DFT results

* MnHgCl2 in C2/m, +2.4% isotropic strain within the (010) plane: SevenNet-0 (machine-learned potential) (remark: doubtful: it relaxed to a cell whose proportions differ from the given one's by over 8%) mean atomic volume 32.2 Å³/atom
* Ca4AsBiO in I4mm: r2SCAN (remark: without LO-TO splitting) highest phonon wavenumber at q = 0 (without LO–TO splitting) 363 cm-1
* ordered Mg0.4Zn0.6S0.6Se0.4 in Cm: HSE06 avg. distance from Zn to its 4 NNs 2.398 Å, avg. distance from Mg to its 4 NNs 2.506 Å
* MoWRh4Cu2 in Cmmm: HSE06 aggregate compressional wave velocity V_P 5.849 km/s, transverse acoustic velocity v_T in polycrystalline form 3.030 km/s, θ_D^el 424.2 K
* Cu2InScO4 in P2/m, fixed Cu2InAlO4 cell: DD-PBE0 theoretical electronic band gap 3.25 eV
* La2PdSi3 in C2: HSE06 mean atomic volume 21.6 Å³/atom
* NaGaSe2O8 in C2/m: HSE12s (remark: doubtful) m_h* (harmonic average over directions) 1.921 m_e
* MoN2F4 in P-1: PBEsol+SOC largest atomic spin magnetic moment 1.696 μ_B, largest orbital moment magnitude on any atom 0.182 μ_B
* ScCuSi in Cmcm: BEEF-vdW mean atomic volume 16.1 Å³/atom
* AlCd in P-6m2, 3/3 SL: HSE12s theoretical electronic band gap 0.00 eV
* TaW5 in Cmmm: r2SCAN (remark: without LO-TO splitting) highest phonon wavenumber at q = 0 (without LO–TO splitting) 222 cm-1
* IrRh5Ni3 in P31m: r2SCAN theoretical electronic band gap 0.00 eV
* ordered Sn0.4Si0.2Ge0.4 in R3m: r2SCAN+SOC density of electronic states g(E) within roughly 0.2 eV on either side of the Fermi level 0.071 states/eV per atom
* ScInS2 in P63/mmc: r2SCAN+rVV10 mean atomic volume 22.2 Å³/atom
* RuRh2Zn in I-4m2: LDA density of electronic states g(E) within roughly 0.2 eV on either side of the Fermi level 0.962 states/eV per atom, avg. Fermi velocity v_F 3.464 10⁵ m/s
* monoclinic barium carbonate in P21/m: GLLB-SC theoretical lowest direct band-gap energy E_dir 8.371 eV